{"formula": "ordered In0.25Al0.75As", "sg": "P-43m", "case": "Co_In defect, alloy with ordered site occupancies", "xc": "r2SCAN meta-GGA", "remark": "this charge state isn't settled", "Bader charge of the Co atom (defect charge 0) [e]": 0.51}